(100)-oriented aluminum with 3.1 × 10¹⁴ chlorine atoms/cm² added to its bare surface, recoil ejection of AlCl from the surface, kick along the outward normal to the group fragment of 1 Al and 1 Cl as a whole with ligands that it shared with its neighbours, which has 6 Al-Al and 1 Cl-Al bonds to the surface and whose Al lies 3.98 Å below the highest atom, 1.27 nm² cell at 0 K
functional: r²SCAN molecular dynamics
remark: not checked against measurements
outward kinetic energy left to the fragment of 1 Al and 1 Cl once it has escaped (estimated after a recoil of 4.351 eV): 0.28 eV
outward kinetic energy left to the fragment of 1 Al and 1 Cl once it has escaped (estimated after a recoil of 4.931 eV): 0.90 eV

elementary reaction Ni(CH3N(CH2)CH2CH2N(CH3)CH3)Cl2* → NiCl2* + CH3N(CH2)CH2CH2N(CH3)CH3* on the Al termination of NiAl(100)
functional: harmonic transition-state theory on r²SCAN+rVV10//rev-vdW-DF2
remark: the same calculation in rev-vdW-DF2 missed its lab check on barriers
log10 k_fwd (s⁻¹) at 200 °C: 5.6
log10 k_fwd (s⁻¹) at 300 °C: 7.3
log10 k_fwd (s⁻¹) at 400 °C: 8.4
log₁₀(k_−1/s⁻¹), reverse step, per site with θ = 1 for each reacting adsorbate, T = 300 °C: 9.7

reaction Mo((CH3)3CN)2(N(CH3)2)2* → Mo(CH3C(CH2)(CH3)N)((CH3)3CN)(N(CH3)2)2* + H* on Si-terminated tetragonal MoSi2(112) precovered with 1.8 (CH3)3CN per nm², slab area 1.65 × 10⁻¹⁴ cm² per cell
functional: harmonic transition-state theory on RPBE//rev-vdW-DF2
remark: the surface itself rearranges; may be too fast, as any rise to the separated fragments isn't counted
log10 of the unblocked reaction probability per gas-surface encounter at 300 °C (no blocking by the layer): -55.0

amorphous In-Ga oxide (In:Ga = 2:1), O atom (bonded to 4 In; 3.92 Å from the defect) at interstitial H (charge +1; as a hydroxyl; nearest metals In at 2.5 Å, In at 2.6 Å, In at 2.8 Å, Ga at 2.8 Å and In at 3.1 Å)
functional: HSE06 on r²SCAN geometries
remark: such values missed their lab check; a learned potential made the glass
¹⁷O quadrupolar coupling constant C_Q: 2.25 MHz